Calculated properties

r²SCAN run on non-crystalline SnO2-ZnO-MgO-Ga2O3 (32.4 mol% ZnO, 25.9 mol% MgO and 8.1 mol% Ga2O3, balance SnO2) (remark: a learned potential made the glass) finished: ε_s = 14.1
r2SCAN with HSE06's shift run on non-crystalline In2O3-ZnO-SiO2-SnO2 (30.7 mol% In2O3, 17 mol% SiO2 and 10.5 mol% SnO2, balance ZnO) (remark: a learned potential made the glass) finished: n at 633 nm = 2.010
r2SCAN+D3 run on non-crystalline S50.7As41Te8.3 (remark: a learned potential made the glass) finished: energy of formation = -0.0349 eV/atom
r2SCAN with HSE06's shift run on non-crystalline Se39Te36Ge25 (remark: a learned potential made the glass) finished: n at 1550 nm = 3.127
r2SCAN+rVV10 run on non-crystalline Ge39Se27S22P12 (remark: a learned potential made the glass) finished: mass density (ρ) = 3.939 g/cm³, Young modulus = 31.2 GPa, average coordination number Z = 2.91, bond length (mean) = 2.364 Å, formation energy E_f = -0.126 eV/atom
r2SCAN+rVV10 run on non-crystalline SnO2-Ga2O3-WO3 (20.1 mol% WO3 and 18.3 mol% Ga2O3, balance SnO2) (remark: a learned potential made the glass) finished: mass density (ρ) = 6.358 g/cm³, Young modulus = 118 GPa, mean cation coordination number = 5.44, bond length (mean) = 1.987 Å, formation energy E_f = -1.91 eV/atom
r2SCAN with HSE06's shift run on non-crystalline La2O3-Al2O3-HfO2 (33.1 mol% La2O3 and 28.2 mol% Al2O3, balance HfO2) (remark: a learned potential made the glass) finished: theoretical Tauc gap energy E_T = 5.61 eV, n at 633 nm = 1.949
r2SCAN with HSE06's shift run on non-crystalline Bi2O3-La2O3-TiO2 (34.9 mol% La2O3 and 16.5 mol% TiO2, balance Bi2O3) (remark: a learned potential made the glass) finished: theoretical Tauc gap energy E_T = 3.40 eV, n at 633 nm = 2.212
r²SCAN run on non-crystalline Si0.44C0.24N0.32 (density 2.489 g/cm³) (remark: a learned potential made the glass) finished: ε_s = 9.33
r2SCAN with HSE06's shift run on amorphous Al60Sr26B14 oxynitride with 5% N (remark: a learned potential made the glass) finished: theoretical Tauc gap energy E_T = 5.32 eV, n at 633 nm = 1.680
r2SCAN with HSE06's shift run on non-crystalline B2O3-MgO-ZrO2 (33.8 mol% MgO and 12.3 mol% ZrO2, balance B2O3) (remark: a learned potential made the glass) finished: theoretical Tauc gap energy E_T = 6.21 eV, n at 633 nm = 1.599
r2SCAN with HSE06's shift run on non-crystalline SiO2-Al2O3-P2O5 (25.9 mol% Al2O3 and 18 mol% P2O5, balance SiO2) (remark: a learned potential made the glass) finished: theoretical Tauc gap energy E_T = 7.02 eV, n at 633 nm = 1.497
r²SCAN run on non-crystalline Hf0.57Si0.34Al0.09O1.35N0.4 (remark: a learned potential made the glass) finished: ε_s = 14.5
a learned potential run on non-crystalline SiO2-Y2O3-Al2O3 (23.3 mol% Y2O3 and 13.7 mol% Al2O3, balance SiO2) finished: mass density (ρ) = 3.425 g/cm³, total atomic number density = 73.86 atoms/nm³, mean cation coordination number = 4.938
r²SCAN run on non-crystalline ZnO-SiO2-P2O5 (40.2 mol% SiO2 and 14.9 mol% P2O5, balance ZnO) (remark: a learned potential made the glass) finished: ε_s = 6.35
r2SCAN with HSE06's shift run on amorphous Si64B24Al7Ti5 oxide (remark: a learned potential made the glass) finished: n at 633 nm = 1.499
r2SCAN with HSE06's shift run on amorphous As19Ge6S75 (remark: a learned potential made the glass) finished: n at 1550 nm = 2.242
HSE run on amorphous Si69La25Ti6 oxynitride with 40% N (remark: a learned potential made the glass) finished: theoretical band gap including tail states = 3.55 eV
r2SCAN with HSE06's shift run on non-crystalline Te74In15Ge6Se5 (remark: a learned potential made the glass) finished: n at 1550 nm = 4.348
r²SCAN run on non-crystalline As38Ge31Se31 (remark: a learned potential made the glass) finished: ε_s = 15.6
r²SCAN run on amorphous Hf40Ba34La26 oxide (remark: a learned potential made the glass) finished: ε_s = 18.4
r²SCAN run on non-crystalline HfO2-SiO2-Nb2O5-La2O3 (32.4 mol% SiO2, 6.1 mol% Nb2O5 and 5.6 mol% La2O3, balance HfO2) (remark: a learned potential made the glass) finished: ε_s = 12.8
r2SCAN+rVV10 run on non-crystalline Hf0.61Zr0.39O2 (remark: a learned potential made the glass) finished: mass density (ρ) = 7.890 g/cm³, Young modulus = 145 GPa, mean cation coordination number = 6.42, bond length (mean) = 2.113 Å, formation energy E_f = -3.70 eV/atom
r²SCAN run on non-crystalline Ta2O5/Sc2O3/TiO2-doped HfO2 (11.2 mol% Ta2O5, 7.1 mol% Sc2O3 and 5.9 mol% TiO2) (remark: a learned potential made the glass) finished: ε_s = 18.7
r²SCAN run on amorphous As44Ge16P7Se33 (remark: a learned potential made the glass) finished: ε_s = 13.6
r²SCAN run on non-crystalline As40Se38Ge22 (remark: a learned potential made the glass) finished: ε_s = 12.3
r²SCAN run on non-crystalline Si0.59Al0.41O0.7N0.73 (remark: a learned potential made the glass) finished: ε_s = 7.42
r2SCAN with HSE06's shift run on amorphous As29Ge19Si11Se41 (remark: a learned potential made the glass) finished: n at 1550 nm = 2.992
r²SCAN run on amorphous Al36Nb36Ti28 oxide (remark: a learned potential made the glass) finished: ε_s = 19.0
r2SCAN with HSE06's shift run on non-crystalline Te37Sb28S25Ge10 (remark: a learned potential made the glass) finished: n at 1550 nm = 3.902
r²SCAN run on non-crystalline Hf0.65Al0.35O0.91N0.61 (remark: a learned potential made the glass) finished: ε_s = 18.8
r2SCAN with HSE06's shift run on non-crystalline Bi2O3-ZrO2-Nb2O5 (42.6 mol% Bi2O3 and 4.4 mol% Nb2O5, balance ZrO2) (remark: a learned potential made the glass) finished: theoretical Tauc gap energy E_T = 3.39 eV, n at 633 nm = 2.351